Calculated properties

Calculations on LiAlSiO4 [Pc] with DFT (r2SCAN) yield a net magnetic moment of 0.00 μB per atom.
Calculations on LiCuGe [Cmcm] with DFT (PBEsol) yield a density of 5.68 g/cm³ and a states at Fermi level of 0.25 per eV per atom.